zinc-blende Si0.5Ge0.5, Mn at an interstitial site, an ordered alloy, charge 0, spin 3/2, about C3v symmetry, nucleus: Ge with 4 Si at 2.40 to 2.48 Å and 1 Mn at 2.77 Å, 2.77 Å from the atom with the most spin, mean of 3 alike; PBEsol on HSE06 geometries (remark: the ground state is unsure; the isotropic part lacks core polarization); isotropic ⁷³Ge hyperfine constant -2.34 MHz; ⁷³Ge dipolar hyperfine constant T (A∥ = a_iso + 2T) -0.78 MHz